Simulation summary

At the GGA-PBEsol level, the band of the O-H stretch of OH bonded to Hf and Si (one mode per cell) at the reacting site before the step Hf-O-H* + SiH(NMe2)3 → Hf-O-SiH(NMe2)2* + HNMe2 (earlier: HfCl4 binds at O-H and loses Cl as HCl, then H2O replaces the grafted group's Cl with OH, releasing HCl (three times)) on α-cristobalite SiO₂(101) slab bearing 4.9 single silanols (≡Si-OH) per square nanometer of surface (1.6 nm² surface cell) (remark: such values missed their lab check in r2SCAN+rVV10) shows an ω_harm of 3541 1/cm.